Ag4Hg2Sn2SeS3Te4 (space group No. 8) | r2SCAN (remark: doubtful: it includes the strain energy of another functional's geometry) | enthalpy of mixing ΔH_mix from the Fmm2 end members Ag2HgSnSe2Te2 and Ag2HgSnS2Te2 0.025 meV/atom